Formula; Symmetry; Method; Formation enthalpy [eV atom⁻¹]
TlBS3; P21/c; DFT-PBE; -0.38